Computed values

Compound & Symmetry & System & Theory & Remark & Solution enthalpy at the solid solubility limit [eV] & ΔV [Å³ per solute atom] \\
\hline
η-AuSn$_{4}$ & #68 & silicon dissolved at low concentration & DFT-r2SCAN & it replaces Sn & 0.81 & -9.4 \\
FePd$_{2}$Se$_{2}$ & #72 & silicon dissolved at low concentration & DFT-r2SCAN & it replaces Se & 1.15 & -1.9 \\
Mo2C & P-31m & dilute V solute on Mo's site & DFT-r2SCAN & - & 0.14 & -2.3 \\
Nb$_{3}$B$_{3}$C & #63 & aluminum dissolved at low concentration & DFT-r2SCAN & it replaces Nb & 1.32 & -1.9 \\
Ti$_{5}$MoN$_{6}$ & #12 & aluminum dissolved at low concentration & DFT-r2SCAN & it replaces Mo & 0.71 & -2.8 \\
orthorhombic NiGe & #62 & scandium dissolved at low concentration & DFT-r2SCAN & it replaces Ge & 1.45 & 4.3 \\
lautite (CuAsS) & - & dilute point defect N$_\text{S}$ & DFT-r2SCAN & - & 1.24 & -16.1 \\
Co$_{2}$Ta$_{9}$S$_{6}$ & #189 & copper dissolved at low concentration & DFT-r2SCAN & it replaces Co & 0.20 & 0.2 \\
hexagonal ZrP & P63/mmc & dilute Sn solute & DFT-r2SCAN & it replaces P & 0.65 & 10.7 \\
Cr23C6-type Co$_{23}$B$_{6}$ & - & silicon dissolved at low concentration & DFT-r2SCAN & it replaces Co & -0.01 & -1.6 \\